Calculated properties

Task: estimate the r2SCAN meta-GGA result for amorphous Ni84Si16 (remark: a learned potential made the glass).
Answer: mass density (ρ) 8.308 g/cm^3, average number of nearest neighbors per atom 12.1, mean bond distance 2.458 Å and formation energy per atom -0.143 eV atom⁻¹

Task: estimate the a learned potential result for melt-quenched amorphous gallium-germanium-arsenic-selenium (10 at.% Ga, 11.5 at.% Ge, 24 at.% As and 54.5 at.% Se).
Answer: mass density (ρ) 4.382 g/cm^3, total atomic number density 34.57 atoms/nm³ and average number of nearest neighbors per atom 2.759

Q: What does r²SCAN+rVV10 give for amorphous In71Ga14Sn8Zn7 oxide (remark: a learned potential made the glass)?
A: The mass density (ρ) is 6.663 g/cm^3, the E-modulus is 108 GPa, the average cation coordination number is 5.47, the mean bond distance is 2.116 Å and the formation energy per atom is -1.80 eV atom⁻¹.

Task: estimate the r2SCAN meta-GGA result for amorphous cobalt-boron-phosphorus (71 at.% Co, 20 at.% B and 9 at.% P) (remark: a learned potential made the glass).
Answer: mass density (ρ) 8.009 g/cm^3, average number of nearest neighbors per atom 11.8, mean bond distance 2.384 Å and formation energy per atom -0.0628 eV atom⁻¹

Q: What does r²SCAN+rVV10 give for melt-quenched amorphous La-Si-Hf-Y-O (cation ratio La:Si:Hf:Y = 31:30:21:18) (remark: a learned potential made the glass)?
A: The mass density (ρ) is 5.752 g/cm^3, the E-modulus is 96.6 GPa, the average cation coordination number is 5.95, the mean bond distance is 2.209 Å and the formation energy per atom is -3.57 eV atom⁻¹.

Task: estimate the r²SCAN+rVV10 result for amorphous La29Te71 oxide (remark: a learned potential made the glass).
Answer: mass density (ρ) 5.630 g/cm^3, E-modulus 44.4 GPa, average cation coordination number 4.90, mean bond distance 2.200 Å and formation energy per atom -1.85 eV atom⁻¹

Q: What does r²SCAN+rVV10 give for melt-quenched amorphous Zn-Sn-Ga-O (cation ratio Zn:Sn:Ga = 43:38:19) (remark: a learned potential made the glass)?
A: The mass density (ρ) is 6.045 g/cm^3, the E-modulus is 118 GPa, the average cation coordination number is 5.06, the mean bond distance is 2.015 Å and the formation energy per atom is -1.74 eV atom⁻¹.

Task: estimate the r²SCAN+rVV10 result for melt-quenched amorphous Al-Si-B-O (cation ratio Al:Si:B = 67:21:12) (remark: a learned potential made the glass).
Answer: mass density (ρ) 2.856 g/cm^3, E-modulus 114 GPa, average cation coordination number 4.30, mean bond distance 1.739 Å and formation energy per atom -3.05 eV atom⁻¹

Task: estimate the r²SCAN+rVV10 result for amorphous Sn33Zn30Zr23Hf14 oxide (remark: a learned potential made the glass).
Answer: mass density (ρ) 6.446 g/cm^3, E-modulus 122 GPa, average cation coordination number 5.56, mean bond distance 2.068 Å and formation energy per atom -2.49 eV atom⁻¹

Q: What does r²SCAN+rVV10 give for melt-quenched amorphous germanium-arsenic-sulfur (6 at.% Ge, 19 at.% As and 75 at.% S) (remark: a learned potential made the glass)?
A: The mass density (ρ) is 2.632 g/cm^3, the E-modulus is 11.3 GPa, the average number of nearest neighbors per atom is 2.31, the mean bond distance is 2.207 Å and the formation energy per atom is -0.0500 eV atom⁻¹.

Q: What does r²SCAN+rVV10 give for amorphous Si73La27 oxide (remark: a learned potential made the glass)?
A: The mass density (ρ) is 3.571 g/cm^3, the E-modulus is 68.5 GPa, the average cation coordination number is 4.75, the mean bond distance is 1.967 Å and the formation energy per atom is -3.20 eV atom⁻¹.

Q: What does r²SCAN+rVV10 give for melt-quenched amorphous Si-Al-B-O (cation ratio Si:Al:B = 58:37:5) (remark: a learned potential made the glass)?
A: The mass density (ρ) is 2.381 g/cm^3, the E-modulus is 73.4 GPa, the average cation coordination number is 4.00, the mean bond distance is 1.671 Å and the formation energy per atom is -3.00 eV atom⁻¹.